Calculated properties

Calculations on Ag1 Cu5 Rh1 Ta1 (P4/mmm, tetragonal) with DFT-r2SCAN (remark: doubtful: the cells may differ in a second way, such as a distortion that only some of them made, so their differences needn't come from the stated change) yield a DOS near EF (about ±0.4 eV) of 0.651 states/eV per atom.

With vdW-DF2, we obtain for Sn_Si (4-fold site) in Co1 Mo2 Ni1 Si2 (R3m, rhombohedral) (1 out of 8) a DOS near EF (about ±0.4 eV) of 0.961 states/eV per atom.

With rev-vdW-DF2, we obtain for Hf6 Ir5 Rh1 (P-1, triclinic) a DOS near EF (about ±0.4 eV) of 0.474 states/eV per atom.

Calculations on neutral Va_Ru in Ag1 P1 Ru1 Sr1 (P4/nmm, tetragonal) (simulation box of 32 atoms) with LAK yield a DOS near EF (about ±0.4 eV) of 0.433 states/eV per atom.

With r²SCAN+SOC, we obtain for Ta_Nb (14-fold site) in N1 Nb8 (P4_2/mnm, tetragonal) (1 out of 32) a DOS near EF (about ±0.4 eV) of 0.865 states/eV per atom.

With DFT-PBEsol, we obtain for Co4 Hf3 Si6 Zr3 (Amm2, orthorhombic) a DOS near EF (about ±0.4 eV) of 0.749 states/eV per atom.

With DFT-PBEsol, we obtain for Sr_La in Au1 La1 Si1 (P-6m2, hexagonal) (1 out of 8) a DOS near EF (about ±0.4 eV) of 0.662 states/eV per atom.

With DFT-r2SCAN, we obtain for Ru_Fe in L12 FePd3 (Pm-3m, cubic) (1 out of 8) a DOS near EF (about ±0.4 eV) of 0.764 states/eV per atom, a spin polarization near the Fermi level of -50.50 % and a largest on-site spin moment of 3.498 Bohr magnetons.

Calculations on neutral Va_Ru (next to 4 Pt and 8 Ru) in Pt3 Ru5 (Cmm2, orthorhombic) (simulation box of 32 atoms) with DFT-r2SCAN yield a DOS near EF (about ±0.4 eV) of 1.153 states/eV per atom.

Calculations on Cd_Mg in Mg3 Sr4 (Cmmm, orthorhombic) (1 out of 12) with DFT (LDA) yield a DOS near EF (about ±0.4 eV) of 1.083 states/eV per atom.

With DFT (LDA), we obtain for Pb_V in L12 VPd3 (25% Pb substitution) (remark: not the ground state) a DOS near EF (about ±0.4 eV) of 0.925 states/eV per atom, a spin polarization near the Fermi level of 54.83 %, a total spin moment ms of the cell of 3.173 Bohr magnetons and a largest on-site spin moment of 1.017 Bohr magnetons.

Calculations on As_Ge (site 2 of 3) in Ge4 Ir1 (P3_121, trigonal) (1 out of 24) with DFT-r2SCAN yield a DOS near EF (about ±0.4 eV) of 0.190 states/eV per atom.

With HSEsol, we obtain for a neutral Hf-on-Pt antisite (site 1 of 5) in MgHfPt14 (P4/mmm) (32-atom cell) a DOS near EF (about ±0.4 eV) of 0.724 states/eV per atom.

Calculations on Mn_Cu in Cu2 Ga1 Te4 Zn1 (I-42m, tetragonal) (1 out of 8) with DFT-r2SCAN yield a DOS near EF (about ±0.4 eV) of 0.375 states/eV per atom, a spin polarization near the Fermi level of 7.91 %, a total spin moment ms of the cell of 4.682 Bohr magnetons and a largest on-site spin moment of 4.403 Bohr magnetons.

Calculations on Ag2 Cu6 Ni3 Rh1 (I4mm, tetragonal) with DFT-r2SCAN yield a DOS near EF (about ±0.4 eV) of 0.851 states/eV per atom, a spin polarization near the Fermi level of -45.97 %, a largest on-site spin moment of 0.711 Bohr magnetons and a Rh2AgCu3–Ni2AgCu3 mixing energy (P4/mmm endmembers as reference) of 1.686 meV atom⁻¹.

Calculations on Cu_Fe in Cr1 Fe1 La1 P2 (I-4m2, tetragonal) (1 out of 5) with DFT-HSE06 yield a DOS near EF (about ±0.4 eV) of 0.347 states/eV per atom, a spin polarization near the Fermi level of 19.51 %, a total spin moment ms of the cell of 28.18 Bohr magnetons and a largest on-site spin moment of 3.365 Bohr magnetons.